{"formula": "rhombohedral Al2Co3", "sg": "R-3m", "xc": "PBEsol", "ΔEf [eV/atom]": -0.27}
{"formula": "monoclinic AuSrSe2", "sg": "C2/m", "xc": "LDA", "remark": "doubtful: the cells may differ in a second way, such as a distortion that only some of them made, so their differences needn't come from the stated change", "ΔEf [eV/atom]": -0.81}
{"formula": "monoclinic Au3AsSSe3", "sg": "Cm", "xc": "PET-OMat-S (machine-learned potential)", "ΔEf [eV/atom]": 0.05}
{"formula": "trigonal Pt4MoS6Se4", "sg": "P3m1", "xc": "HSE06", "remark": "doubtful: it includes the strain energy of another functional's geometry", "ΔEf [eV/atom]": -0.41}
{"formula": "FeCoMn4", "sg": "P21/m", "xc": "HSE06", "remark": "doubtful: it includes the strain energy of another functional's geometry", "ΔEf [eV/atom]": 0.25}
{"formula": "orthorhombic Lu2Ba2O5", "sg": "Ima2", "xc": "SCAN", "remark": "doubtful: it includes the strain energy of another functional's geometry", "ΔEf [eV/atom]": -3.43}
{"formula": "monoclinic NbScPb2O6", "sg": "C2/m", "xc": "r²SCAN", "ΔEf [eV/atom]": -2.56}
{"formula": "hexagonal Zn4La3Si2", "sg": "P-62m", "xc": "r²SCAN", "ΔEf [eV/atom]": -0.51}
{"formula": "Rb2HgF6", "sg": "Fm-3m", "xc": "r²SCAN", "ΔEf [eV/atom]": -1.92}
{"formula": "trigonal ZrCuN2", "sg": "P3m1", "xc": "vdW-DF3-opt1", "ΔEf [eV/atom]": -0.74}
{"formula": "tetragonal Ga4In3PtSr2", "sg": "P-4m2", "xc": "MS-B86bl", "ΔEf [eV/atom]": -0.44}
{"formula": "tetragonal Al2Ir3Mo", "sg": "P4/mmm", "xc": "LDA", "ΔEf [eV/atom]": -0.78}
{"formula": "orthorhombic CO2", "sg": "Pbcn", "xc": "LDA", "remark": "doubtful: it includes the strain energy of another functional's geometry", "ΔEf [eV/atom]": -1.40}
{"formula": "rhombohedral ordered Al0.2In0.8Sb0.6As0.4", "sg": "R3m", "xc": "PET-OMat-S (machine-learned potential)", "ΔEf [eV/atom]": -0.16}
{"formula": "trigonal PdRbCsC2", "sg": "P3m1", "xc": "PET-OMat-S (machine-learned potential)", "ΔEf [eV/atom]": -0.03}
{"formula": "monoclinic CCl3F3Si", "sg": "C2/m", "xc": "r2SCAN+D3(BJ)", "ΔEf [eV/atom]": -1.59}
{"formula": "rhombohedral Mg2Hg5Te7", "sg": "R-3m", "xc": "r²SCAN", "ΔEf [eV/atom]": -0.29}
{"formula": "HgSn3TeSe3", "sg": "Amm2", "xc": "PBEsol", "ΔEf [eV/atom]": -0.33}
{"formula": "monoclinic Sn2CuNi", "sg": "P21/m", "xc": "r²SCAN", "ΔEf [eV/atom]": -0.01}
{"formula": "tetragonal Sn3Cd5", "sg": "P4/mmm", "xc": "r²SCAN", "ΔEf [eV/atom]": 0.12}
{"formula": "tetragonal Ag4Sc5Si", "sg": "P4/mmm", "xc": "r²SCAN", "ΔEf [eV/atom]": -0.34}
{"formula": "rhombohedral ordered InP0.2Sb0.8", "sg": "R3m", "xc": "AM05", "ΔEf [eV/atom]": -0.09}
{"formula": "Cd2Zn2S3Se", "sg": "P3m1", "xc": "LDA", "ΔEf [eV/atom]": -0.72}
{"formula": "tetragonal C6H8FNTe2", "sg": "P41", "xc": "rVV10", "ΔEf [eV/atom]": -0.03}
{"formula": "TaWV2C4", "sg": "C2/m", "xc": "RPA@r2SCAN", "ΔEf [eV/atom]": -0.39}
{"formula": "tetragonal HfCoCu2Se4", "sg": "I-42m", "xc": "r²SCAN", "ΔEf [eV/atom]": -0.62}
{"formula": "WTiSi3C5", "sg": "P3m1", "xc": "PET-OMat-S (machine-learned potential)", "ΔEf [eV/atom]": 0.04}
{"formula": "tetragonal ordered Mg0.5Hg0.5PbAs2", "sg": "I-4", "xc": "r²SCAN", "ΔEf [eV/atom]": -0.10}
{"formula": "rhombohedral ordered TaSi1.5Ge1.5C", "sg": "R3m", "xc": "PBEsol", "ΔEf [eV/atom]": 0.39}
{"formula": "orthorhombic Zn2SnCdTe4", "sg": "Aem2", "xc": "SevenNet-l3i5 (machine-learned potential)", "ΔEf [eV/atom]": -0.36}
{"formula": "hexagonal MoTi4CN2", "sg": "P-6m2", "xc": "RPA@r2SCAN", "ΔEf [eV/atom]": -1.02}
{"formula": "rhombohedral Zn6HgS7", "sg": "R3m", "xc": "optB88-vdW", "remark": "doubtful: it includes the strain energy of another functional's geometry", "ΔEf [eV/atom]": -0.87}